1. Mg2TaN3 in No. 12: r2SCAN calculated density 7.23 g/cm³, energy relative to the most stable decomposition products -205 meV/atom, cohesive energy Ec 5.61 eV atom⁻¹